- polar o-HfO$_2$ with 12.5% of the cations replaced by Tb and 3.12% of the O sites left vacant as compensation, fully relaxed, single Hf$_{28}$Tb$_4$O$_{62}$ SQS: r2SCAN+rVV10 effective coordination number around Tb 6.8, d$_{mean}$(Tb), bond length 2.306 Å, effective coordination number around Hf 6.5, d$_{mean}$(Hf), bond length 2.124 Å, effective coordination number around O 3.3, d$_{mean}$(O), bond length 2.138 Å